Computed values

At the CCSD(T)//ωB97X-D3(BJ) level, the reaction CoOF(g) + e⁻ → CoO⁻(g) + F(g) (remark: not checked against measurements; some of this molecule's thresholds have a large triples correction; a ground state's spin is unsure) shows a thermochemical onset at 0 K of 3.51 eV.
At the CCSD(T)//ωB97X-D3(BJ) level, the gas-phase dissociative electron attachment e⁻ + AlMe(OiPr) → Al(OiPr) + CH3⁻ (remark: not checked against measurements) shows a thermochemical onset at 0 K of 1.28 eV.